Computed values

Q: What does PET-OMat-S (machine-learned potential) give for ordered InAs0.8Sb0.2 (I-4)?
A: The average volume per atom is 30.9 Å³/atom.

Q: What does AM05 give for CuAg4Sn (C2/m)?
A: The average volume per atom is 17.0 Å³/atom.

Task: estimate the LAK result for HfNbMo3 (R3m).
Answer: average volume per atom 17.9 Å³/atom

Task: estimate the PET-OMat-S (machine-learned potential) result for MgZn3S2Te2 (C2).
Answer: average volume per atom 25.4 Å³/atom

Task: estimate the HSE06 result for Au2MgSiTe4 (I-4).
Answer: average volume per atom 30.5 Å³/atom

Task: estimate the vdW-DF result for Bi2S2Te (C2/m).
Answer: average volume per atom 32.2 Å³/atom

Task: estimate the HSE06 result for Zn2GeSiSb3As (P1).
Answer: average volume per atom 26.5 Å³/atom

Task: estimate the MS-B86bl result for ordered ZrIn0.5Al0.5 (P4/mmm).
Answer: average volume per atom 20.6 Å³/atom

Q: What does LDA give for Sc2Se3 (Immm)?
A: The average volume per atom is 23.0 Å³/atom.

Q: What does MACE-MPA-0 (machine-learned potential) give for Hg2SeTe (P3m1)?
A: The average volume per atom is 34.1 Å³/atom.

Task: estimate the r2SCAN result for BaLaAg2Sb2 (P-3m1).
Answer: average volume per atom 29.5 Å³/atom

Q: What does r2SCAN give for ordered Ca2Mg0.5Zn0.5PAs (Cm)?
A: The average volume per atom is 23.7 Å³/atom.

Q: What does HSE06 give for ordered CuAlSe0.5Te1.5 (C2)?
A: The average volume per atom is 26.1 Å³/atom.

Q: What does Stillinger-Weber (force field) give for Cd3Se2Te (I-4m2)?
A: The average volume per atom is 29.7 Å³/atom.

Q: What does HSE06 give for ordered Hg0.2Zn0.8Se0.4Te0.6 (R3m)?
A: The average volume per atom is 27.9 Å³/atom.

Q: What does PBEsol give for InGa2P3 (Cmc21) (+1.2% isotropic strain within the (100) plane)?
A: The average volume per atom is 22.1 Å³/atom.